Simulation summary

formula & symmetry & case & functional & remark & result \\
\hline
cubic ruthenium monoaluminide & Pm-3m & ruthenium–aluminum divacancy & RPBE + transition-state theory with r2SCAN vibrations & the same calculation in r2SCAN missed its lab check on diffusion in compounds; its lowest form is 2 × Ru vacancy plus Ru on Al's site; a lower path may exist; uses lower magnetic states in which it wasn't relaxed; an unusually large prefactor, for which the harmonic approximation is untested & log10 of the defect's own diffusion coefficient in cm²/s at 300 °C -19.5 \\
W(110) with a terrace F density of 3.5 per nm² & - & etch step *WF2 + *F → WF3(g) (the W is an adatom, and takes F from the terrace), 1.13 nm^2 surface supercell & transition-state theory on RPBE//r2SCAN+rVV10 & not checked against measurements; a higher saddle may lie on the way; a lower path may exist; the products lie above the transition state & log10 of the rate constant of crossing the barrier in s⁻¹ (25 °C) -3.2; log10 of the rate constant of crossing the barrier in s⁻¹ (250 °C) 3.7; log10 of the rate constant of crossing the barrier in s⁻¹ (600 °C) 7.4 \\
substitutional F on the O site in amorphous Ga-Zn-O (Ga:Zn = 2:1) & - & in place of an O atom that was bonded to Ga at 1.85 and 2.03 Å and Zn at 2.12 and 2.15 Å, Fermi level at the bottom of the conduction band, with 1/2 F2 and 1/2 O2 as references & HISS & a learned potential made the glass; not checked against measurements; one site in one model; includes a lasting rearrangement of the glass & formation energy (charge -1) 0.37 eV \\
antipolar o-ZrO2 (Pbca) with Ti substituted at 6.25% of the cation sites & - & on a (111) polar-phase template at 0% epitaxial strain, in its own energetically favored orientation, one Zr30Ti2O64 quasirandom configuration & DFT-LDA & not checked against measurements & shortest edge of the pseudocubic cell 4.974 Å; middle edge of the pseudocubic cell 5.016 Å; longest edge of the pseudocubic cell 5.198 Å \\
a-Al2O3 with a surface OH coverage of 7.2 per nm² & - & reaction acetone → C3H5O* + H* (as an enolate), simulation cell cross-section 1.11 nm² & rev-vdW-DF2//r2SCAN+rVV10 & r2SCAN+rVV10 missed its lab check on barriers; a lower path may exist; one patch of a glass that a learned potential made; other bonds change too; the slab has a lower form & transition-state energy (relative to the separated reactants) 0.05 eV \\
gas-phase adduct of RhCl(CO)2 with H2O2 preceding protonolysis to Rh(OOH)(CO)2 and HCl & - & spin multiplicity 1 & r2SCAN-D4//ωB97X-D3(BJ) & not checked against measurements & enthalpy at 298 K relative to the separated reactants -109.3 kJ/mol \\
CuAl2 & I4/mcm & interstitial Cu & RPBE + transition-state theory with r2SCAN vibrations & the same calculation in r2SCAN missed its lab check on diffusion in compounds & log10 of the defect's own diffusion coefficient in cm²/s at 300 °C (along c) -6.4 \\
am-InGaZnO4 & - & O atom (neighbours Ga at 1.82 Å (which has 4 O), Zn at 1.97 Å (3 O), In at 2.09 Å (5 O); 2.41 Å from the defect) at an O vacancy (charge 0; the missing O was bonded to 1 In, 1 Ga and 1 Zn; nearest metals Zn at 1.7 Å, Ga at 1.7 Å, In at 2.5 Å, Ga at 2.6 Å and In at 2.9 Å) & LAK on r2SCAN geometries & such values missed their lab check; a learned potential made the glass; includes a lasting rearrangement of the glass & quadrupole coupling C_Q of ¹⁷O 5.15 MHz; field-gradient asymmetry η 0.38 \\
gas-phase reaction Al(CH3)3 + SiF(OH)(OSiH3)2 → Al(OSiF(OSiH3)2)(CH3)2 + CH4 & - & second reactant: a molecular model of a silanol beside a fluoride; surface modeled: silica & r2SCAN-D4//ωB97X-D3(BJ) & not checked against measurements & activation enthalpy at 298 K (from separated reactants, singlet path) -43.3 kJ/mol \\
monoclinic ZrO2 & P21/c & C on O's site next to interstitial H, charge +1, at a 3-fold site of O, C1 symmetry, local vibrational mode: the 2nd highest of 3, a bend or wag of H across its bond to C & PBEsol at r2SCAN's lattice & - & harmonic wavenumber 1314 cm-1 \\
Ni2Al3 & P-3m1 & off-center O on Al's site, the 1a Al site & RPBE & not checked against measurements & formation energy relative to that of O's most stable site (extreme Ni-rich limit, where a native defect costs no energy) 2.79 eV; formation energy relative to that of O's most stable site (extreme Al-rich limit, where a native defect costs no energy) 4.28 eV; formation energy relative to that of O's most stable site (chemical potentials midway between their two extremes) 3.54 eV \\
the aqueous cleavage of the B-O bond of B(OH)2-OPO(OH)2 (a cluster model of borophosphosilicate glass) by F⁻ & - & 3 further explicit waters, etchant at 1 mol/L, associative path & r2SCAN-D4/SMD//B3LYP-D4 & this method missed its lab check & Gibbs energy barrier at 25 °C (largest rise from the reactants or any minimum reached first) 33.7 kJ/mol; log10 of the Eyring rate per bond in s⁻¹ (25 °C, 1 mol/L of etchant) 6.9 \\
elementary step SiBr2* + * → SiBr* + Br* on Mo3Si(110) with Si termination & - & - & RPBE//rev-vdW-DF2 & not checked against measurements & reaction energy (each species adsorbed separately) -0.13 eV \\
single gas-phase pair of neutral F and Nb atoms & - & collision treated classically, repulsive wall only, lowest state found, as a function of relative translational energy & scalar-relativistic LDA & not checked against measurements & momentum-transfer cross section (at 100 eV) 2.65 Å²; momentum-transfer cross section (at 300 eV) 1.64 Å²; momentum-transfer cross section (at 1000 eV) 0.841 Å²; momentum-transfer cross section (at 3000 eV) 0.382 Å² \\
clean (111) facet of Pt & - & reaction HfCl4 → HfCl3* + Cl* at a full inhibitor layer of acetic acid (bound by AcOH → C2H3O2* + ½ H2; 7.2 per nm²), lateral cell area 1.67 nm², under 10 Pa of gas & transition-state theory on r2SCAN+rVV10 & not checked against measurements; a higher saddle may lie on the way; from a constrained structure, not a true saddle; includes a rearrangement of the surface; the inhibitors move aside, over an unknown barrier; the top may be a constrained point on the way into the layer; with estimated vibrations & log10 of the net rate per site in s⁻¹, ignoring competing reactions (150 °C) -2.3; log10 of the net rate per site in s⁻¹, ignoring competing reactions (250 °C) -2.0; log10 of the net rate per site in s⁻¹, ignoring competing reactions (350 °C) -1.8 \\
amorphous In-Zn oxide (In:Zn = 2:1) & - & Zn atom (bonded to 5 O at 1.94 to 2.26 Å), defect-free, quenched sample 1 & LAK on r2SCAN geometries & such values missed their lab check; a learned potential made the glass & quadrupole coupling C_Q of ⁶⁷Zn 21.9 MHz \\
β-Si3N4 (0001) facet functionalized with NH2 at 6.0/nm² and NH at 6.0/nm² & - & Cl atom (bonded to 3 F, and to N of the surface) of intact adsorbed ClF3, at a coverage of 0.67/nm² & r2SCAN ΔSCF on r2SCAN+rVV10 geometries & its lab check passed, but had no case like this; at best metastable, as a reacted form is lower; less sure, as electrons probably drifted into a level that the hole pulls down & core-level Cl 2p3/2 binding energy (from the vacuum level of the adsorbate-free surface, calibrated to one measured line) 207.15 eV \\
[Zn(SO4)(H2O)5] in aqueous solution & - & octahedral, singlet, ligand bound by 1 sulfuryl O; ligand, in any protonation state: sulfate & B3LYP-D4/C-PCM with no outer waters & - & bond length from Zn to the ligand's sulfuryl O 2.070 Å; shortest bond length from Zn to water 2.134 Å; longest bond length from Zn to water 2.147 Å \\
clean TiN(100) & - & reaction RuO4 → RuO3* + O* at a full inhibitor layer of CF3COOH (bound by CF3COOH → C2O2F3* + ½ H2; 5.6 per nm²), simulation cell cross-section 1.78 nm² & r2SCAN+rVV10 & not checked against measurements; other bonds change too; the inhibitors move aside, over an unknown barrier; the top may be a constrained point on the way into the layer & transition-state energy (relative to the separated reactants) 1.11 eV; shift of the transition-state energy by the inhibitor (inhibited less uninhibited surface, each at its best site) 8.09 eV \\
diamond-cubic germanium & - & substitutional N (NGe), at the measured lattice, charge 0, spin 1/2, about C3v symmetry, nucleus: Ge with 4 Ge at 2.44 to 2.49 Å, 2.49 Å from the atom with the most spin, mean of 6 alike & PBEsol on HSE06 geometries & probably depends on the cell's size; sensitive to the k-mesh; rough, as it's sensitive to the k-mesh; the isotropic part lacks core polarization & isotropic ⁷³Ge hyperfine coupling a -8.13 MHz; axial ⁷³Ge hyperfine coupling b (A∥ = a + 2b) -0.49 MHz \\
hexagonal La2O3 & P-3m1 & interstitial O, charge -1, spin 1/2, about C2h symmetry, nucleus: O with 6 O at 2.45 to 2.63 Å and 6 La at 2.65 to 2.69 Å, part of the defect and with the most spin & r2SCAN on HSE06 geometries & this charge is never the stable one & quadrupole coupling eQVzz/h of ¹⁷O -12.8 MHz; net spin on the atom (in its Voronoi cell) 0.708 electrons \\
zincblende indium monoarsenide & - & As-site Cl (ClAs), charge state +2, free-carrier scattering neglected, defect concentration 1 × 10²⁰ cm⁻³ & r2SCAN + T-matrix and Boltzmann transport & this method missed its lab check on dopants that give free carriers; the defect's scattering is probably a little low; the host's gap nearly or wholly closes in this functional & lattice thermal conductivity at 300 K (free paths limited by boundaries to 20 nm) 2.47 W/(m K); lattice thermal conductivity at 300 K (free paths limited by boundaries to 100 nm) 4.30 W/(m K); lattice thermal conductivity at 300 K (free paths limited by boundaries to 1000 nm) 7.08 W/(m K) \\
SiBr on Si-terminated tetragonal MoSi2(112) with 12.1 preadsorbed O atoms per nm² & - & cell cross-section 1.24 nm^2 & RPBE//rev-vdW-DF2 & the same calculation in rev-vdW-DF2 missed its lab check on clean surfaces; the surface itself rearranges; the layer has a lower arrangement that the search missed; may include a further rebuilding of the surface & formation energy (against SiH4(g), HBr(g) and H2(g)) 0.48 eV; change in adsorption energy from the clean surface (positive if weaker) 1.16 eV \\
an isolated pair of neutral Be and Sc atoms & - & lowest electronic state found, spin-unrestricted & scalar-relativistic r2SCAN & - & net number of unpaired spins (2.2 Å apart) 3 \\
SnSe2 bilayer with antiparallel layers shifting laterally from AbC AcB to AbC BaC stacking order & - & at 4 GPa vertical pressure, sites listed from the bottom up, capitals for anions & DFT-LDA & not checked against measurements & energy of a shear domain wall (Frenkel-Kontorova model) 1.368 eV/nm; energy of a tensile domain wall (Frenkel-Kontorova model) 2.235 eV/nm; width of a tensile domain wall (Frenkel-Kontorova model) 2.87 nm \\
the gas-phase reaction AuCl(PEt3) → AuCl + PEt3 & - & - & r2SCAN-D4//PBE0-D3(BJ) & this method missed its lab check & bond dissociation enthalpy at 298 K 325.2 kJ/mol \\
hexagonal tantalum disilicide & P6222 & no deviation from stoichiometry & r2SCAN + transition-state theory with r2SCAN vibrations & this method missed its lab check on diffusion in compounds; a lower path may exist & Arrhenius activation energy at 300 °C of the net-transport (not tracer) diffusivity of Ta (along c) 5.62 eV; log10 of the net-transport (not tracer) diffusivity of Ta in cm²/s at 100 °C (along c) -76.4; log10 of the net-transport (not tracer) diffusivity of Ta in cm²/s at 300 °C (along c) -49.9; log10 of the net-transport (not tracer) diffusivity of Ta in cm²/s at 400 °C (along c) -42.6; prefactor of the net-transport (not tracer) diffusivity of Ta (along c) 0.3 cm²/s; activation volume of the net-transport (not tracer) diffusivity of Ta (along c) 1.22 atomic volumes \\
cyclo[C(CHC)CHCHCHCHCH]* → cyclo[C(CHC)CHCCHCHCH]* + H* on Ru(0001) & - & - & RPBE//rev-vdW-DF2 & - & activation barrier from the adsorbed reactant 0.92 eV \\
gaseous SiHMeCl & - & name: chlorohydrido(methyl)silicon & r2SCAN-D4//ωB97X-D3(BJ) & not checked against measurements & vertical ionization energy 8.38 eV; adiabatic ionization energy 7.36 eV; vertical electron affinity 0.70 eV; anion vertical detachment energy 2.09 eV \\
acetylacetone (enol) adsorbed on bare α-quartz SiO2(0001), closed by siloxane bridges & - & adsorbed as the whole molecule, 0.70 per square nanometre & RPA@PBEsol//r2SCAN+rVV10 & not checked against measurements & adsorption energy (negative if bound) -0.36 eV \\
InP (F-43m) with Mg on 3.12% of the In sites (6.1×10²⁰ cm⁻³) & - & periodic array of neutral dopants, at the undoped r2SCAN+rVV10 lattice, no spin-orbit coupling & TASK on r2SCAN geometries & not checked against measurements & band velocity relative to the undoped band's (corrected for the array's band folding, at the Fermi surface) 0.96; spectral weight kept by the unfolded band (at the Fermi surface) 98 %; share of the band on Mg (at the Fermi surface) 0.3 %; share of the band on the replaced atom before doping (at the Fermi surface) 0.8 % \\
MoONCl2(ad) → MoONCl(ad) + Cl(ad) on β-Mo2N(001) (Mo/N-terminated) & - & - & harmonic transition-state theory on rev-vdW-DF2 & this method missed its lab check on barriers & log10 of the forward rate constant in s⁻¹ (200 °C) 11.3; log10 of the forward rate constant in s⁻¹ (300 °C) 11.5; log10 of the forward rate constant in s⁻¹ (400 °C) 11.7; log10 of the backward rate constant in s⁻¹ (300 °C, per site at unit coverages) 10.4 \\